Calculated properties

According to r2SCAN+rVV10, SSe4Sn5 [R3m] has a net moment of 0.00 μB/atom.
At the r²SCAN level, Ge3Na2Pt [P6_3/mmc] shows a net moment of 0.00 μB/atom.
According to r²SCAN, Heusler PbPd2Yb (remark: the magnetic order is undecided) has a net moment of 0.00 μB/atom.
According to r2SCAN+U, Cs2Li3O4V [Ibam] has a net moment of 0.00 μB/atom.
According to PBEsol, O3Sc4 [Cmmm] has a net moment of 0.00 μB/atom.
According to r²SCAN, B2C14Ca [Imm2] has a net moment of 0.00 μB/atom.
According to HSE06, Al4B2O9 [Cmc2_1] has a net moment of 0.00 μB/atom.
According to HSE06, GeO16Si7 [Cmmm] has a net moment of 0.00 μB/atom.
According to r2SCAN+rVV10, Ni5SnTe2 [I4/mmm] (remark: the magnetic order is undecided) has a net moment of 0.00 μB/atom.
At the r2SCAN+rVV10 level, Cu7Ge7Li22Te4 [R3m] shows a net moment of 0.00 μB/atom.
At the r²SCAN level, Os3RuTi4 [R-3m] shows a net moment of 0.00 μB/atom.
At the r²SCAN level, Bi3KNi2Zr2 [P-3m1] shows a net moment of 0.00 μB/atom.
According to r2SCAN+rVV10, Cd3ZnSe4 [P-43m] has a net moment of 0.00 μB/atom.
At the r2SCAN+rVV10 level, Ba4Bi3HgO12 [P4/m] shows a net moment of 0.00 μB/atom.
According to r²SCAN, NNbZr [P4/nmm] has a net moment of 0.00 μB/atom.
At the r2SCAN+rVV10 level, Mg2STe [R3m] shows a net moment of 0.00 μB/atom.